Calculated properties

crystal & symmetry & system & functional & shortest O-Nb interatomic distance [Å] & shortest distance from O to the ideal lattice position of a remaining Nb atom [Å] & O displacement from the center of the nearest N vacancy [Å] \\
\hline
Nb$_4$N$_3$ (niobium nitride) & I4/mmm, no. 139 & migration of the O interstitial, at rest O takes a site of N and pushes that atom out, at the highest saddle for diffusion within the (001) plane, O next to 6 Nb, host N displaced off the lattice sites & r2SCAN meta-GGA & 2.20 & 1.98 & 3.4 \\